## β-ZrF4 (100) surface, reaction Zr(OCH3)2* + 2 F* → Zr vacancy + ZrF2(OCH3)2(g) at a top Zr atom (originally bonded to 6 F), 1.54 nm² cell
r2SCAN+rVV10 results
remark: not checked against measurements; a state may be metastable
energy cost of releasing the etch product from the surface into the gas phase: 4.05 eV

## SnF4(001), reaction SnCl4* → Sn vacancy + SnCl4(g) at a top Sn atom (originally bonded to 6 F), 1.65 nm² cell
RPBE//r2SCAN+rVV10 results
remark: not checked against measurements; a state may be metastable
energy cost of releasing the etch product from the surface into the gas phase: -0.67 eV